Within LAK on r²SCAN geometries, a Ga atom (neighbours O at 1.87, 1.93, 1.94 and 1.95 Å; H at 1.78 Å; nearest metal Ga at 3.02 Å; 1.78 Å from the defect) at an O vacancy holding two H (charge 0; as two H on metals; the missing O was bonded to 2 In, 1 Ga and 1 Zn; nearest metals Zn at 1.7 Å, Ga at 2.0 Å, In at 2.8 Å, In at 2.8 Å and In at 3.2 Å) in amorphous In-Ga-Zn oxide (In:Ga:Zn = 3:2:1) (remark: such values missed their lab check; a learned potential made the glass; includes a lasting rearrangement of the glass) is found to have a quadrupole interaction constant C_Q of the ⁷¹Ga nucleus of 20.3 MHz and an electric field gradient asymmetry parameter of 0.39.
Migration of the bromine interstitial in Mo₃Si in Pm3̄n (under 1 bar of Br2, as if the solution stayed dilute and no compound formed) was studied in PBEsol + harmonic transition-state theory on rescaled r²SCAN geometries and vibrations (remark: not checked against measurements; the small cell strains the interstitial, raising its energy; the small cell strains the saddle, raising its energy), where its log10 permeability in atoms/(m·s) at 100 °C equals -112.6, its log10 permeability in atoms/(m·s) at 400 °C equals -54.8 and its log10 permeability in atoms/(m·s) at 800 °C equals -28.0.
Within r²SCAN ΔSCF on r²SCAN+rVV10 geometries, an N atom (in NH; bonded to H, and to 2 Ge of the surface) of reacted NH (inserted into a surface Ge-Ge bond) on clean Ge(100)-p(2×2) surface with asymmetric dimers (coverage 0.78 per nm²) (remark: not checked against measurements; other products may be lower) is found to have a shift in N 1s core ionisation energy relative to nitrogen attached to 3 H in NH₃ gas of -3.66 eV, a ΔBE_initial(N 1s) vs. N bonded to 3 H in NH₃(g) of 1.01 eV and a N 1s final-state shift (screening part only) vs. N bonded to 3 H in NH₃(g) of -4.67 eV.
Ni(CH2CHCH2)2 adsorbed on Ni/Si-terminated NiSi(010) (axes b < a < c) was studied in rev-vdW-DF2 (remark: this method missed its lab check; some starts fell apart, so it may be short-lived), where its binding energy to the surface (negative if bound) equals -3.43 eV and its formation energy (reference species: Ni(s), CH₄(g), H₂(g)) equals 3.88 eV.
Within PBEsol on rescaled r²SCAN geometries, Cl bound to the Mo vacancy in Mo₂C in Pbcn (remark: not checked against measurements; the lowest interstitial has a host atom off its site, which may take a high barrier to reach; in the undisturbed crystal it would dissolve less, bind to vacancies more strongly and perhaps move faster) is found to have a log10 of the vacancy concentration per host atom required to trap 50% of the Cl at 100 °C of -55.6, a log10 of the vacancy concentration per host atom required to trap 50% of the Cl at 400 °C of -30.9 and a log10 of the vacancy concentration per host atom required to trap 50% of the Cl at 800 °C of -19.5.
the gas-phase dissociative electron attachment e⁻ + Co(CO)(NO)(py) → Co(CO)(py) + NO⁻ (py: pyridine) was studied in B2GP-PLYP-D3(BJ)//ωB97X-D3(BJ) (remark: not checked against measurements; spin-contaminated; an electronic state is unsure), where its thermochemical onset at 0 K equals 1.41 eV.
Within r2SCAN, Ga_Al near the a-Al₂O₃/a-InGa₃Zn₂O₈ interface (5.1 Å into the amorphous Al2O3 from interface 1, at a site bonded to 6 O) (remark: one site in one model; shallow levels aren't counted) is found to have a stable charge state at the a-InGa₃Zn₂O₈ VBM of 1 e and an equilibrium charge state at EF = EC in a-InGa₃Zn₂O₈ of 0.00 e.
Within HSE06 at r²SCAN's lattice, the boron–nitrogen complex (B_Al–Nᵢ) in wurtzite AlN in P6₃mc (charge +1, Cs symmetry) (remark: the ground state's spin is unsure) is found to have a nitrogen–nitrogen bond distance in the defect centre of 1.265 Å and an interatomic distance d_B–N from the defect B, averaged over 4 adjacent N atoms of 1.616 Å.